First-principles data

| compound | space group | system | theory | remark | κ$_{L}$ (300 K, defect mass perturbation only) [W/m-K] |
|---|---|---|---|---|---|
| 4H-SiC | P63mc | Rh on Si's site, 4H polytype, hexagonal (h) Si site, charge +1, no free-carrier scattering, 1e20 defects/cm³, averaged over directions | HSE06 (partly with r²SCAN force constants) + T-matrix and Boltzmann transport | the same calculation in r2SCAN missed its lab check on dopants that give free carriers; from a small supercell, whose images affect the defect strongly | 192 |